DFT results

compound, space group, functional, N(E) within ~0.4 eV of EF [states/eV per atom]
rhombohedral PtV4, R-3m, r²SCAN, 1.036